First-principles data

1. isolated Ag adatom on strained Cu(110) (in-plane ε_xx = ε_yy = −1.5%): transition-state theory on r2SCAN+rVV10 (remark: not checked against measurements) k_hop,2 per path, second-easiest direction (T = 25 °C) 3.4e-05 s⁻¹, k_hop,2 per path, second-easiest direction (T = 100 °C) 0.086 s⁻¹, k_hop,2 per path, second-easiest direction (T = 250 °C) 650 s⁻¹, k_hop,2 per path, second-easiest direction (T = 400 °C) 92000 s⁻¹
2. a single Ag adatom on Ag(110): transition-state theory on RPBE with r2SCAN+rVV10's prefactor (remark: the same calculation in r2SCAN+rVV10 missed its lab check on barriers) k_hop,2 per path, second-easiest direction (T = 25 °C) 1.1 s⁻¹, k_hop,2 per path, second-easiest direction (T = 100 °C) 330 s⁻¹, k_hop,2 per path, second-easiest direction (T = 250 °C) 230000 s⁻¹, k_hop,2 per path, second-easiest direction (T = 400 °C) 8.4e+06 s⁻¹